First-principles data

Q: What does r2SCAN+rVV10 give for the reaction O-[C3H9Si]* + InCp → O-In* + [C3H9Si]C5H5 (InCp = (cyclopentadienyl)indium) at a full inhibitor layer of (dimethylamino)trimethylsilane (bound by SiMe3(NMe2) + H* → SiC3H9* + C2H7N; 2.7 per nm²) on a-Al2O3 slab with 7.2 surface OH per nm² (in-plane cell area 1.11 nm²) (remark: not checked against measurements; an unconfirmed saddle; one patch of a glass that a learned potential made; the slab has a lower form)?
A: The TS energy relative to separated reactants is 1.84 eV and the activation energy Ea referenced to the adsorbed state is 2.43 eV.

Q: What does optB88-vdW//r2SCAN+rVV10 give for the reaction O-H* + Hf(MeCp)2Me(OMe) → O-Hf(MeCp)2(OMe)* + CH4 (Hf(MeCp)2Me(OMe) = methoxo(methyl)bis(methylcyclopentadienyl)hafnium) at a full inhibitor layer of ethanol (bound by EtOH + OH* → C2H5O* + H2O; 5.9 per nm²), less one molecule per cell, on amorphous HfO2 with 6.7 OH per nm² (1.19 nm² cell) (remark: not checked against measurements; a spectator ligand has slipped on or left its metal; one patch of a glass that a learned potential made)?
A: The TS energy relative to separated reactants is 1.27 eV, the activation energy Ea referenced to the adsorbed state is 2.50 eV, the change in transition-state energy due to the inhibitor (inhibited − uninhibited, most favorable site on each) is 1.92 eV, the adsorbed-product state energy with respect to the isolated reactants is -0.60 eV and the ΔEr for non-interacting reactants going to non-interacting products is -0.65 eV.

Task: estimate the ωB97M-V//r2SCAN+rVV10 result for the reaction RuCp2 → Ru(C5H5)* + C5H5* (opening one of the surface's Si-O bonds; RuCp2 = bis(cyclopentadienyl)ruthenium) on dried amorphous SiO2 surface exposing strained Si sites (free OH density 1.4 nm⁻²) (in-plane cell area 1.45 nm²) (remark: r2SCAN+rVV10 missed its lab check on barriers; an unconfirmed saddle; one patch of a glass that a learned potential made; the slab has a lower form).
Answer: activation energy Ea referenced to the adsorbed state 1.26 eV and TS energy relative to separated reactants 0.41 eV

Q: What does rev-vdW-DF2//r2SCAN+rVV10 give for the reaction C8H20NSi* + H2 → SiMe2(nBu)(NMe2) + H* at a full inhibitor layer of butyl(dimethylamino)dimethylsilane (bound by SiMe2(nBu)(NMe2) → SiC8H20N* + ½ H2; 1.3 per nm²) on bare (111) face of copper (in-plane cell area 1.48 nm²) (remark: r2SCAN+rVV10 missed its lab check on layers' densities and losses)?
A: The activation energy Ea referenced to the adsorbed state is 0.74 eV, the TS energy relative to separated reactants is 0.65 eV, the highest energy barrier from a minimum lying on the path itself is 0.95 eV, the adsorbed-product state energy with respect to the isolated reactants is -0.92 eV, the ΔEr for non-interacting reactants going to non-interacting products is 0.20 eV and the desorption energy E_des of the gas-phase product is 1.12 eV.

Task: estimate the transition-state theory on optB88-vdW//r2SCAN+rVV10 result for the reaction [C6H5N]H* + HfCp(NMe2)3 → [C6H5N]Hf(C5H5)(NMe2)2* + HNMe2 (HfCp(NMe2)3 = (cyclopentadienyl)tris(dimethylamido)hafnium) at a full inhibitor layer of aniline (bound by aniline → C6H6N* + ½ H2; 2.7 per nm²) on bare W(110) (1.48 nm² cell, gas at 10 Pa) (remark: not checked against measurements; with estimated vibrations).
Answer: log10 k_fwd (k_fwd in s⁻¹, adsorbed reactant) at 250 °C -6.0

Q: What does transition-state theory on rev-vdW-DF2//r2SCAN+rVV10 give for the reaction Ru-[C4H10Si]* + HfCl4 → Ru-HfCl3* + [C4H10Si]Cl at a full inhibitor layer of butylsilane (bound by SiH3(nBu) → SiC4H10* + H2; 6.3 per nm²) on bare (0001) face of ruthenium (10 Pa gas pressure, 1.57 nm² cell) (remark: not checked against measurements; from a constrained structure, not a true saddle; the reference layer relaxed to a lower form; with estimated vibrations)?
A: The log10 k_fwd (k_fwd in s⁻¹, adsorbed reactant) at 250 °C is -35.6.

Q: What does r2SCAN+rVV10 give for an inhibitor layer of butanethiol (bound by BuSH → C4H9S* + ½ H2) on pristine (110) surface of NiAl (0.92 nm² periodic slab, molecular surface concentration 1.1 nm⁻²)?
A: The van der Waals surface coverage is 0.32, the maximum opening diameter is 5.7 Å and the ⟨z_top⟩ of the adsorbed molecules relative to the surface is 4.9 Å.

Q: What does r2SCAN+rVV10 give for the reaction Mo(CO)6 → Mo(CO)5* + CO* at a full inhibitor layer of isopropanol (bound by iPrOH → C3H7O* + ½ H2; 5.0 per nm²), less one molecule per cell, on pristine (100) surface of TiN (in-plane cell area 1.78 nm²) (remark: not checked against measurements)?
A: The adsorbed-product state energy with respect to the isolated reactants is 0.37 eV.

Q: What does optB88-vdW//r2SCAN+rVV10 give for the reaction MoCl5 → MoCl5* (between the inhibitors) at a full inhibitor layer of butylphosphonic acid (bound by BuPO3H2 → PC4H10O3* + ½ H2; 5.4 per nm²), less one molecule per cell, on bare Co(0001) (1.47 nm² cell) (remark: not checked against measurements; the inhibitors move aside, over an unknown barrier)?
A: The adsorbed-product state energy with respect to the isolated reactants is -1.12 eV.

Q: What does RPBE//r2SCAN+rVV10 give for H2 adsorbed on a full inhibitor layer of acetylacetone (enol) (bound by Hacac → C5H7O2* + H*; 2.6 per nm²) on bare C54 TiSi2(001) surface (in-plane cell area 1.57 nm²) (remark: r2SCAN+rVV10 missed its lab check on layers' densities and losses; the slab has a lower form)?
A: The adsorption energy for molecular (undissociated) adsorption, negative if favorable is 0.02 eV.

Task: estimate the transition-state theory on r2SCAN+rVV10 result for MoCl5 adsorbed on a full inhibitor layer of butanethiol (bound by BuSH + OH* → C4H9S* + H2O; 3.8 per nm²), less one molecule per cell, on OH-terminated disordered RuO2 layer on Ru(0001) at 3.8 OH/nm², modelling native ruthenium oxide (in-plane cell area 1.57 nm²) (remark: not checked against measurements; it binds more strongly between the inhibitors; its electronic state is in doubt; one patch of a glass that a learned potential made; rates may be too high at low temperature; the adsorbed precursor is ionized, so this holds only at about one per cell; the reference layer relaxed to a lower form; with estimated vibrations).
Answer: Arrhenius activation energy of molecular desorption at 400 °C 0.97 eV, log10 of the pre-exponential for desorption of the adsorbed molecule without reaction, in s⁻¹, at 400 °C 16.8, log10(k_des/s⁻¹) for molecular desorption at 250 °C 7.5, log10(k_des/s⁻¹) for molecular desorption at 400 °C 9.6 and log10(k_des/s⁻¹) for molecular desorption at 550 °C 10.9

Q: What does HSE06-D3(BJ)//r2SCAN+rVV10 give for the reaction Mo(cht)(CO)2* + H2 → Mo(cht)(CO)(H2)* + CO on Cu2O(100) with 5.6 bridging OH per nm² (a model of copper's native oxide), carrying the product of Mo(cht)(CO)3 → Mo(cht)(CO)2* + CO (1.43 nm² cell) (remark: not checked against measurements; an unconfirmed saddle; the adsorbed and transition states count from slightly different forms of the surface)?
A: The activation energy Ea referenced to the adsorbed state is 1.52 eV.

Q: What does transition-state theory on optB88-vdW//r2SCAN+rVV10 give for the reaction [C4H9S]* + Ru(tmm)(CO)3 → [C4H9S]Ru(tmm)(CO)2* + CO (Ru(tmm)(CO)3 = tricarbonyl(trimethylenemethane)ruthenium) at a full inhibitor layer of butanethiol (bound by BuSH + OH* → C4H9S* + H2O; 5.7 per nm²), less one molecule per cell, on wurtzite-structure (B4) CoO(0001) with 5.7 bridging OH per nm², standing in for the native oxide of cobalt (10 Pa gas pressure, 1.40 nm² cell) (remark: not checked against measurements; from a constrained structure, not a true saddle; this method nearly closes the oxide's gap; with estimated vibrations)?
A: The log10 k_fwd (k_fwd in s⁻¹, adsorbed reactant) at 250 °C is -28.4.

Q: What does r2SCAN+rVV10 give for the reaction O-H* + Ru(C6H6)(chd) → O-Ru(chd)(C6H6·H)* (Ru(C6H6)(chd) = (benzene)(1,3-cyclohexadiene)ruthenium) on β-Si3N4(0001) with surface group densities of 6.0 nm⁻² (OH) and 6.0 nm⁻² (NH) (in-plane cell area 1.50 nm²) (remark: the slab has a lower form)?
A: The Bader charge of the reacting O atom at the transition state is -1.57 e, the Bader charge of the reacting H atom at the transition state is 0.18 e, the Bader charge of the reacting Ru atom at the transition state is 0.78 e and the Bader charge of the reacting C atom at the transition state is -0.07 e.

Task: estimate the transition-state theory on rev-vdW-DF2//r2SCAN+rVV10 result for the reaction C4H7O* → C4H6O + H* at a full inhibitor layer of butanal (bound by butanal → C4H7O* + ½ H2; 5.4 per nm²) on bare (111) face of platinum (in-plane cell area 1.67 nm²) (remark: r2SCAN+rVV10 missed its lab check on layers' densities and losses; other bonds change too; the reference surface relaxed to a lower form).
Answer: EA (Arrhenius) for volatile product desorption at 250 °C 1.44 eV and log10 k_des (k_des in s⁻¹) for the gaseous product at 250 °C 5.8

Q: What does transition-state theory on r2SCAN+rVV10 give for the reaction O-H* + MoCl5 → O-MoCl4* + HCl at a full inhibitor layer of (dimethylamino)trimethylsilane (bound by SiMe3(NMe2) + H* → SiC3H9* + C2H7N; 2.3 per nm²) on hydroxylated rutile SnO2(110) carrying 4.7 terminal OH per nm² and 4.7 bridging OH per nm² (10 Pa gas pressure, 1.29 nm² cell) (remark: not checked against measurements; a higher saddle may lie on the way; from a constrained structure, not a true saddle; sensitive to the slab's thickness; with estimated vibrations)?
A: The log10 of the net rate per site in s⁻¹ at 250 °C, ignoring competing reactions is -14.7, the log10 of the net rate per site in s⁻¹ at 400 °C, ignoring competing reactions is -11.6 and the log10 of the net rate per site in s⁻¹ at 550 °C, ignoring competing reactions is -9.5.

Q: What does transition-state theory on HSE06-D3(BJ)//r2SCAN+rVV10 give for the reaction [C5H7O2]* + TiCl4 → Cl* + [C5H7O2]TiCl3* at a full inhibitor layer of acetylacetone (enol) (bound by Hacac + OH* → C5H7O2* + H2O; 2.0 per nm²), less one molecule per cell, on a-TiO2 slab with 4.1 surface OH per nm² (10 Pa gas pressure, 1.46 nm² cell) (remark: not checked against measurements; from a constrained structure, not a true saddle; one patch of a glass that a learned potential made; the product can fall back, so it assumes a further step that takes 1 s; with estimated vibrations)?
A: The log10 of the net rate per site in s⁻¹ at 150 °C, ignoring competing reactions is -5.9, the log10 of the net rate per site in s⁻¹ at 250 °C, ignoring competing reactions is -6.0 and the log10 of the net rate per site in s⁻¹ at 350 °C, ignoring competing reactions is -7.1.

Task: estimate the transition-state theory on HSE06-D3(BJ)//r2SCAN+rVV10 result for the reaction Mo(CO)6 → Mo(CO)5* + CO on H-terminated Ge(100)-(2×1), one H per surface dimer atom (10 Pa gas pressure, 1.28 nm² cell) (remark: r2SCAN+rVV10 missed its lab check on sticking probabilities).
Answer: log10 of the net rate per site in s⁻¹ at 150 °C, ignoring competing reactions -8.5, log10 of the net rate per site in s⁻¹ at 250 °C, ignoring competing reactions -6.7, log10 of the net rate per site in s⁻¹ at 350 °C, ignoring competing reactions -5.5 and log10 of the net rate per site in s⁻¹ at 450 °C, ignoring competing reactions -4.6

Q: What does transition-state theory on r2SCAN+rVV10 give for the reaction MoCl5 → MoCl4* + Cl* at a full inhibitor layer of phenylphosphonic acid (bound by PhPO3H2 → PC6H6O3* + ½ H2; 2.0 per nm²), less one molecule per cell, on bare (110) face of molybdenum (10 Pa gas pressure, 1.54 nm² cell) (remark: not checked against measurements; with estimated vibrations)?
A: The log10(forward TOF / s⁻¹) at 400 °C, without the back reaction is 4.1.

Q: What does rev-vdW-DF2//r2SCAN+rVV10 give for the reaction O-H* + Hf(NMe2)4 → O-Hf(NMe2)3* + HNMe2 (Hf(NMe2)4 = tetrakis(dimethylamido)hafnium) at a full inhibitor layer of 3-hexyne (bound by hexyne + H* → C6H11*; 2.7 per nm²) on amorphous WO3 with 4.1 OH per nm² (a model of tungsten's native oxide) (1.46 nm² cell) (remark: not checked against measurements; a surface atom is drawn up, over an unknown barrier; may be too low, as electrons probably enter the slab's coarsely sampled conduction band; one patch of a glass that a learned potential made)?
A: The adsorbed-product state energy with respect to the isolated reactants is 1.06 eV and the ΔEr for non-interacting reactants going to non-interacting products is 0.30 eV.

Task: estimate the RPBE//r2SCAN+rVV10 result for a full inhibitor layer of butylphosphonic acid (bound by BuPO3H2 → PC4H10O3* + ½ H2) on uncovered cubic TaN(100) in a distorted form (1.54 nm² periodic slab, molecular surface concentration 5.2 nm⁻²) (remark: r2SCAN+rVV10 missed its lab check on layers' densities and losses; its electronic state is in doubt; r2SCAN+rVV10's magnetism here may be an artefact).
Answer: mean reaction energy per molecule -1.86 eV

Task: estimate the transition-state theory on optB88-vdW//r2SCAN+rVV10 result for the reaction Mo(NMe2)3* + H2 → MoH(NMe2)2* + HNMe2 on Si(100)-(2×1), with one H on each dimer atom, carrying the product of Si-H* + Mo(NMe2)4 → Si-Mo(NMe2)3* + HNMe2 (10 Pa gas pressure, 1.18 nm² cell) (remark: not checked against measurements; a lower path may exist; the precursor's own reaction is doubtful).
Answer: log10 of the net rate per site in s⁻¹ at 150 °C, ignoring competing reactions -8.7, log10 of the net rate per site in s⁻¹ at 250 °C, ignoring competing reactions -6.5, log10 of the net rate per site in s⁻¹ at 350 °C, ignoring competing reactions -5.0 and log10 of the net rate per site in s⁻¹ at 450 °C, ignoring competing reactions -3.9